| Formula | System | Theory | Remark | Result |
|---|---|---|---|---|
| amorphous Si3N4 with surface densities of 4.3 NH2 and 4.3 NH per nm² | reaction [C4H7O2]* + Mo(CO)6 → [C4H7O2]Mo(CO)5* + CO at a full inhibitor layer of butanoic acid (bound by nPrCOOH + NH2* → C4H7O2* + NH3; 4.3 per nm²), less one molecule per cell,, in-plane cell area 1.16 nm² | optB88-vdW//r²SCAN+rVV10 | not checked against measurements; its edge-sharing tetrahedra may be unusually reactive; one patch of a glass that a learned potential made; the slab has a lower form | ΔE‡ relative to the separated reactants 0.51 eV; reaction barrier from the adsorbed state 1.33 eV; final-state energy with products adsorbed, relative to reactants at infinite separation 0.17 eV; overall reaction energy, separated reactants to separated products 0.34 eV |
| a-SiO2 with an OH site density of 4.1 sites/nm² | reaction O-[C4H12NSi]* + AlMe2(OiPr) → O-AlMe(OiPr)* + [C4H12NSi]Me (AlMe2(OiPr) = isopropoxodimethylaluminium) at a full inhibitor layer of bis(dimethylamino)dimethylsilane (bound by SiMe2(NMe2)2 + H* → SiC4H12N* + C2H7N; 2.1 per nm²), in-plane cell area 1.45 nm² | HSE06-D3(BJ)//r²SCAN+rVV10 | not checked against measurements; one patch of a glass that a learned potential made; the slab has a lower form | ΔE‡ relative to the separated reactants 0.69 eV; reaction barrier from the adsorbed state 2.06 eV; final-state energy with products adsorbed, relative to reactants at infinite separation -1.48 eV; overall reaction energy, separated reactants to separated products -0.25 eV |
| Ru(0001) surface covered by disordered RuO2 with 3.8 OH/nm² (Ru native-oxide model) | reaction O-[C3H9Si]* + Ru(EtCp)2 → O-Ru(EtCp)* + [C3H9Si]EtCp (Ru(EtCp)2 = bis(ethylcyclopentadienyl)ruthenium) at a full inhibitor layer of (dimethylamino)trimethylsilane (bound by SiMe3(NMe2) + H* → SiC3H9* + C2H7N; 2.5 per nm²), in-plane cell area 1.57 nm² | rev-vdW-DF2//r²SCAN+rVV10 | not checked against measurements; from a constrained structure, not a true saddle; its electronic state is in doubt; one patch of a glass that a learned potential made | ΔE‡ relative to the separated reactants 3.85 eV; reaction barrier from the adsorbed state 4.47 eV |
| bare Ru(0001) surface | reaction [C6H17N2Si]* + Ru(C6H6)(chd) → [C6H17N2Si]Ru(C6H6)* + chd (Ru(C6H6)(chd) = (benzene)(1,3-cyclohexadiene)ruthenium) at a full inhibitor layer of bis(dimethylamino)dimethylsilane (bound by SiMe2(NMe2)2 → SiC6H17N2* + ½ H2; 1.9 per nm²), in-plane cell area 1.57 nm² | rev-vdW-DF2//r²SCAN+rVV10 | not checked against measurements; from a constrained structure, not a true saddle; the true top may be higher | ΔE‡ relative to the separated reactants 2.39 eV; reaction barrier from the adsorbed state 3.03 eV |
| a-Ta2O5 with an OH site density of 4.7 sites/nm² | reaction O-H* + Ru(tmm)(CO)3 → O-Ru(CO)3(tmm·H)* (Ru(tmm)(CO)3 = tricarbonyl(trimethylenemethane)ruthenium) at a full inhibitor layer of (dimethylamino)trimethylsilane (bound by SiMe3(NMe2) + H* → SiC3H9* + C2H7N; 3.9 per nm²), in-plane cell area 1.27 nm² | HSE06-D3(BJ)//r²SCAN+rVV10 | not checked against measurements; a structure isn't fully relaxed; from a constrained structure, not a true saddle; one patch of a glass that a learned potential made; the slab has a lower form | ΔE‡ relative to the separated reactants 5.92 eV; reaction barrier from the adsorbed state 6.49 eV; transition-state destabilization by the inhibitor (positive if raised), inhibited minus uninhibited surface at their respective best sites 5.79 eV |
| amorphous SiCN:H with a hydrogen content of 39 at.% (simulation cell Si36N22C28H54) | reaction Si-CH3 + HCl → Si-Cl + CH4 of one molecule with one Si-CH3 bond, at one 1.87 Å bond picked for a low transition state and for a low product, with the attacked Si bonded to 2 N and 2 C, and the leaving C to 3 H and 1 Si at angles of 110°, 111° and 113° to the bond | r²SCAN+rVV10 | barely checked against measurements; the glass is a bond-switching model; probably about 0.2 eV too low, to judge by coupled cluster on molecules; the highest of 2 saddles | transition-state energy relative to the gas-phase molecule and pristine glass 0.76 eV; activation energy relative to the molecule's lowest-energy state next to the bond 0.72 eV |
| Si(100)-(2×1), with one H on each dimer atom | reaction Si-H* + MoO2Cl2 → Si-Cl* + MoHO2Cl, 1.18 nm² cell | HSE06-D3(BJ)//r²SCAN+rVV10 with a ωB97M-V cluster correction | r2SCAN+rVV10 missed its lab check on barriers | ΔE‡ relative to the separated reactants 0.45 eV |
| a-Al2O3 with an OH site density of 7.2 sites/nm² | reaction O-H* + Mo(NMe2)4 → O-Mo(NMe2)3* + HNMe2 (Mo(NMe2)4 = tetrakis(dimethylamido)molybdenum) at a full inhibitor layer of acetylacetone (enol) (bound by Hacac + OH* → C5H7O2* + H2O; 3.6 per nm²), in-plane cell area 1.11 nm² | optB88-vdW//r²SCAN+rVV10 | not checked against measurements; a surface atom is drawn up, over an unknown barrier; an unconfirmed saddle; one patch of a glass that a learned potential made; the slab has a lower form | ΔE‡ relative to the separated reactants 2.21 eV; reaction barrier from the adsorbed state 3.09 eV; transition-state destabilization by the inhibitor (positive if raised), inhibited minus uninhibited surface at their respective best sites 3.44 eV |
| amorphous GeO2 network | reaction Ge-O + H2O → Ge-OH + H-O of one molecule with one Ge-O bond, site selected as typical, Ge–O distance 1.75 Å, first shell of 4 O for the attacked Ge and 2 Ge for the leaving O, Ge–O–Ge = 132° | rev-vdW-DF2 on r²SCAN+rVV10 geometries | barely checked against measurements; a learned potential made the glass; probably about 0.2 eV too low, to judge by coupled cluster on molecules; the attacked bond doesn't fully break | transition-state energy relative to the gas-phase molecule and pristine glass 0.73 eV |
| a-InGaZnO4 with an OH site density of 6.9 sites/nm² | reaction MoO2Cl2 → MoO2Cl* + Cl* at a full inhibitor layer of aniline (bound by aniline + OH* → C6H6N* + H2O; 4.3 per nm²), in-plane cell area 1.16 nm² | HSE06-D3(BJ)//r²SCAN+rVV10 | not checked against measurements; an unconfirmed saddle; one patch of a glass that a learned potential made; the slab has a lower form | ΔE‡ relative to the separated reactants -0.06 eV; reaction barrier from the adsorbed state 0.67 eV |
| amorphous BN with sp² bonding | reaction B-N + HF → B-F + H-N of one molecule with one B-N bond, for one 1.46 Å B–N bond chosen for its low-energy transition state, attacked B coordinated by 3 N, leaving N by 3 B, B–N–B angles 95° and 139° to that bond | PBE0-D3(BJ) on r²SCAN+rVV10 geometries | barely checked against measurements; the glass is a bond-switching model; probably about 0.2 eV too low, to judge by coupled cluster on molecules; the highest of 2 saddles | transition-state energy relative to the gas-phase molecule and pristine glass -0.44 eV |
| bare Cu(111) | reaction C5H4N* + H2 → pyridine + H* at a full inhibitor layer of pyridine (bound by pyridine → C5H4N* + ½ H2; 4.7 per nm²), 1.48 nm² cell | r²SCAN+rVV10 | this method missed its lab check on layers' densities and losses | ΔE‡ relative to the separated reactants 0.70 eV; highest barrier measured from an on-path minimum 0.57 eV; final-state energy with products adsorbed, relative to reactants at infinite separation -0.71 eV; overall reaction energy, separated reactants to separated products -0.02 eV; desorption energy E_des of the gas-phase product 0.69 eV |
| a-Si:H supercell of composition H12Si108 (hydrogen atomic fraction 10%) | reaction Si-Si + NH3 → Si-NH2 + H-Si of one molecule with one Si-Si bond, one typical bond, r = 2.33 Å, CN = 4 for the attacked Si and 4 for the leaving Si, all neighbors Si, leaving-atom angles to the bond 98°/99°/102° | r²SCAN on r²SCAN+rVV10 geometries | barely checked against measurements; a learned potential made the glass; other bonds change too; some cells of the glass have a lower form; probably about 0.2 eV too low, to judge by coupled cluster on molecules | transition-state energy relative to the gas-phase molecule and pristine glass 5.03 eV |
| borophosphosilicate glass with a 3:2:14 molar ratio of boron to phosphorus to silicon (model composition Si28B6P4O75) | reaction B-O + NH3 → B-NH2 + H-O of one molecule with one B-O bond, single representative site, bond length 1.35 Å, bond angle 149° at the leaving O, nearest neighbors 3 O for the attacked B and 1 B and 1 Si for the leaving O | rev-vdW-DF2 on r²SCAN+rVV10 geometries | barely checked against measurements; the glass is a bond-switching model; probably about 0.2 eV too low, to judge by coupled cluster on molecules | transition-state energy relative to the gas-phase molecule and pristine glass 1.01 eV |
| pristine TiN(100) | reaction Mo(PhEt)2 → C16H19Mo* + H* (by C-H scission, on the surface's metal atoms; Mo(PhEt)2 = bis(ethylbenzene)molybdenum) at a full inhibitor layer of acetylacetone (enol) (bound by Hacac → C5H7O2* + ½ H2; 3.4 per nm²), less one molecule per cell,, in-plane cell area 1.78 nm² | r²SCAN+rVV10 | not checked against measurements; its electronic state is in doubt | ΔE‡ relative to the separated reactants 1.29 eV; reaction barrier from the adsorbed state 2.03 eV; transition-state destabilization by the inhibitor (positive if raised), inhibited minus uninhibited surface at their respective best sites 1.36 eV |
| bare W(110) | reaction [CH3S]* + HfCl4 → Cl* + [CH3S]HfCl3 at a full inhibitor layer of methanethiol (bound by MeSH → CH3S* + ½ H2; 8.1 per nm²), 1.48 nm² cell | rev-vdW-DF2//r²SCAN+rVV10 | not checked against measurements; from a constrained structure, not a true saddle | ΔE‡ relative to the separated reactants 1.64 eV; reaction barrier from the adsorbed state 2.03 eV |
| H-containing amorphous SiBCN (8 at.% H, simulated as Si28B24N54C8H10) | reaction Si-C + NH3 → Si-NH2 + H-C of one molecule with one Si-C bond, at one 1.77 Å bond picked for a low transition state and for a low product, with the attacked Si bonded to 2 N and 1 C, and the leaving C to 1 B and 2 Si at angles of 110° and 117° to the bond | r²SCAN on r²SCAN+rVV10 geometries | barely checked against measurements; the glass is a bond-switching model; this glass's gap and easiest reactions may be those of defects; probably about 0.2 eV too low, to judge by coupled cluster on molecules; the attacked bond doesn't fully break | transition-state energy relative to the gas-phase molecule and pristine glass -0.20 eV; activation energy relative to the molecule's lowest-energy state next to the bond 1.41 eV |
| a-HfO2 with an OH site density of 6.7 sites/nm² | reaction O-H* + HfCl4 → O-HfCl3* + HCl at a full inhibitor layer of trimethoxy(propyl)silane (bound by Si(nPr)(OMe)3 + H* → SiC5H13O2* + CH4O; 2.5 per nm²), in-plane cell area 1.19 nm² | ωB97M-V//r²SCAN+rVV10 | not checked against measurements; from a constrained structure, not a true saddle; one patch of a glass that a learned potential made; the true top may be higher | ΔE‡ relative to the separated reactants 0.33 eV; reaction barrier from the adsorbed state 1.64 eV; transition-state destabilization by the inhibitor (positive if raised), inhibited minus uninhibited surface at their respective best sites 1.94 eV |
| Cu2O(100) with 5.6 bridging OH per nm² (a model of copper's native oxide) | reaction MoOCl4 → MoOCl3* + Cl*, 1.43 nm² cell | optB88-vdW//r²SCAN+rVV10 | r2SCAN+rVV10 missed its lab check on barriers; a spin crossing wasn't calculated | ΔE‡ relative to the separated reactants -1.77 eV |
| bare Co(0001) surface | reaction Ru(EtCp)2 → Ru(EtCp)* + EtCp* (Ru(EtCp)2 = bis(ethylcyclopentadienyl)ruthenium) at a full inhibitor layer of bis(dimethylamino)dimethylsilane (bound by SiMe2(NMe2)2 → SiC6H17N2* + ½ H2; 0.7 per nm²), in-plane cell area 1.47 nm² | optB88-vdW//r²SCAN+rVV10 | not checked against measurements; from a constrained structure, not a true saddle; the inhibitors move aside, over an unknown barrier | ΔE‡ relative to the separated reactants -0.58 eV; transition-state destabilization by the inhibitor (positive if raised), inhibited minus uninhibited surface at their respective best sites -0.13 eV |
| bare Mo(110) surface | reaction [C4H9O3P]H* + Hf(NMe2)4 → [C4H9O3P]Hf(NMe2)3* + HNMe2 (Hf(NMe2)4 = tetrakis(dimethylamido)hafnium) at a full inhibitor layer of butylphosphonic acid (bound by BuPO3H2 → PC4H10O3* + ½ H2; 5.9 per nm²), in-plane cell area 1.54 nm² | optB88-vdW//r²SCAN+rVV10 | not checked against measurements; from a constrained structure, not a true saddle | ΔE‡ relative to the separated reactants 4.91 eV; reaction barrier from the adsorbed state 5.65 eV |
| amorphous Zr2Al2O7 network | reaction Al-O + NH3 → Al-NH2 + H-O of one molecule with one Al-O bond, one scissile bond (1.85 Å, chosen for a low TS), attacked Al center bound to 5 O, leaving-group O to 1 Al and 3 Zr at 91°, 101° and 110° to the scissile bond | PBE0-D3(BJ) on r²SCAN+rVV10 geometries | barely checked against measurements; a learned potential made the glass; other bonds change too; probably about 0.2 eV too low, to judge by coupled cluster on molecules; the search is unsure in glasses with a metal; the attacked bond doesn't fully break | transition-state energy relative to the gas-phase molecule and pristine glass 0.99 eV; activation energy relative to the molecule's lowest-energy state next to the bond 1.41 eV |
| AlN(0001) with 3/4 ML NH2 and 1/4 ML NH3 on the top-layer Al atoms | reaction N-H* + Ru(EtCp)2 → N-Ru(EtCp)* + EtCpH (Ru(EtCp)2 = bis(ethylcyclopentadienyl)ruthenium), in-plane cell area 1.00 nm² | HSE06-D3(BJ)//r²SCAN+rVV10 | r2SCAN+rVV10 missed its lab check on barriers; a lower path may exist; the polar slab has an unscreened field | ΔE‡ relative to the separated reactants 2.88 eV |
| amorphous silicon nitride with excess silicon and 13 at.% incorporated H (SiN:H, simulated as Si52N56H16) | reaction Si-N + H2O → Si-OH + H-N of one molecule with one Si-N bond, at one 1.73 Å bond picked as typical, with the attacked Si bonded to 1 H, 2 N and 1 Si, and the leaving N to 3 Si at angles of 108° and 127° to the bond | rev-vdW-DF2 on r²SCAN+rVV10 geometries | barely checked against measurements; the glass is a bond-switching model; probably about 0.2 eV too low, to judge by coupled cluster on molecules; the attacked bond doesn't fully break | transition-state energy relative to the gas-phase molecule and pristine glass 1.31 eV |